{"formula": "titanium-doped o-Hf₀.₅Zr₀.₅O₂ (Pbcn), dopant content 6.25% of cation sites", "case": "clamped to the polar phase's (001) plane at 0% biaxial strain, in its own lowest orientation, one quasi-random Hf15Zr15Ti2O64 cell", "xc": "r2SCAN+rVV10", "effective coordination of Ti atoms": 5.7, "d_mean(Ti), bond length [Å]": 1.980, "effective coordination of Hf atoms": 5.9, "d_mean(Hf), bond length [Å]": 2.090, "effective coordination of Zr atoms": 5.8, "d_mean(Zr), bond length [Å]": 2.107}
{"formula": "oxygen-deficient Mg-doped rutile TiO₂ (1 Ti-site Mg and 1 O vacancy in 8 f.u.)", "case": "lowest arrangement found, (110) film at +2% biaxial strain, space group P1", "xc": "r2SCAN+rVV10", "remark": "not checked against measurements; for one orientation of the dopants", "Ti-site ECoN": 5.2, "maximum atomic displacement of Ti relative to its ideal position [Å]": 0.40, "maximum atomic displacement of O relative to its ideal position [Å]": 0.21}
{"formula": "CdTiO₃ with the perovskite structure", "case": "stress-free, space group Pna21", "xc": "r2SCAN+rVV10", "remark": "not checked against measurements", "Ti-site ECoN": 5.8, "maximum atomic displacement of Ti relative to its ideal position [Å]": 0.08, "maximum atomic displacement of O relative to its ideal position [Å]": 0.55}
{"formula": "SrTiO₃ with the perovskite structure", "case": "(001) film at -0.5% biaxial strain, space group I4cm", "xc": "r2SCAN+rVV10", "remark": "not checked against measurements", "Ti-site ECoN": 5.9, "maximum atomic displacement of Ti relative to its ideal position [Å]": 0.05, "maximum atomic displacement of O relative to its ideal position [Å]": 0.16}
{"formula": "BaTiO₃ perovskite containing 1 barium vacancy and 1 oxygen vacancy per 8 formula units", "case": "lowest arrangement found, stress-free, space group Cm", "xc": "r2SCAN+rVV10", "remark": "not checked against measurements", "Ti-site ECoN": 4.8, "maximum atomic displacement of Ti relative to its ideal position [Å]": 0.27, "maximum atomic displacement of O relative to its ideal position [Å]": 0.23}
{"formula": "polar orthorhombic (Pca21) HfO2 with Ti on 6.25% of the cation sites", "case": "clamped to the polar phase's (001) plane at +3% biaxial strain, in its own lowest orientation, one quasi-random Hf30Ti2O64 cell", "xc": "r2SCAN+rVV10", "effective coordination of Ti atoms": 5.5, "d_mean(Ti), bond length [Å]": 1.980, "effective coordination of Hf atoms": 6.4, "d_mean(Hf), bond length [Å]": 2.131, "effective coordination of O atoms": 3.2, "d_mean(O), bond length [Å]": 2.120}
{"formula": "oxygen-deficient Al-doped rutile TiO₂ (2 Ti-site Al and 1 O vacancy in 16 f.u.)", "case": "lowest arrangement found, (110) film at 0% biaxial strain, space group Fmm2", "xc": "r2SCAN+rVV10", "remark": "not checked against measurements; for one orientation of the dopants", "Ti-site ECoN": 5.6, "maximum atomic displacement of Ti relative to its ideal position [Å]": 0.39, "maximum atomic displacement of O relative to its ideal position [Å]": 0.18}
{"formula": "monoclinic (P21/c) Hf₀.₅Zr₀.₅O₂ where La and Ti occupy 12.5% and 6.25% of the cation sites and compensating vacancies occupy 3.12% of the O sites", "case": "stress-free, one quasi-random Hf13Zr13La4Ti2O62 cell", "xc": "r2SCAN+rVV10", "effective coordination of Ti atoms": 5.3, "d_mean(Ti), bond length [Å]": 1.969, "effective coordination of O atoms": 3.2, "d_mean(O), bond length [Å]": 2.129}